Calculations on the (010) surface of RbAlO2 (space group Pna21) (4.0 Å film) with PBE yield a mean nearest-neighbour (NN) spacing of 1.974 Å, a geometric slab thickness excluding atomic radii of 3.279 Å and a shortest nearest-neighbor distance of 1.675 Å.
With LDA, we obtain for a (100) film of ThNi (~14 Å thick, outermost Th replaced by Zr) a work function φ of 3.39 eV.